Formula, Symmetry, System, Theory, Defect formation enthalpy ΔH_f [eV]
AlCr8HfTa2, P3m1, "neutral vacant Ta site (next to 3 Al, 12 Cr and 1 Ta), 36-site supercell, all Δμ = 0 relative to the elemental phases", PBEsol, 5.33